{"compound": "InAlO3", "space_group": "P63/mmc", "system": "-1.5% biaxial strain in the (0001) plane", "method": "LAK", "me* [m₀]": 0.30}
{"compound": "ordered GeS0.25Se0.75", "space_group": "Pm", "method": "rev-vdW-DF2", "me* [m₀]": 0.24}
{"compound": "CsTlBr3", "space_group": "Fm-3m", "method": "GLLB-SC", "me* [m₀]": 0.24}
{"compound": "Mg3H4O5", "space_group": "P-3m1", "method": "PBEsol+D3", "me* [m₀]": 0.42}
{"compound": "ordered Hf0.25Zr0.5Ti0.25O2", "space_group": "Amm2", "method": "DFT (r2SCAN)", "remark": "doubtful", "me* [m₀]": 2.68}
{"compound": "ordered Ba0.5Sr0.5ZrO3", "space_group": "P4/mmm", "system": "+5.4% shear strain between [100] and [001]", "method": "DFT (PBEsol)", "me* [m₀]": 0.47}
{"compound": "WSi2O6", "space_group": "C222", "method": "DFT (r2SCAN)", "me* [m₀]": 1.40}
{"compound": "ordered InGa0.5Al0.5O3", "space_group": "Cm", "system": "-1% biaxial strain in the (001) plane", "method": "LAK", "me* [m₀]": 0.27}